Compound	Space group	Functional	Net magnetic moment [μB/atom]
HgCsAs	Cmcm, #63	PBE	0.00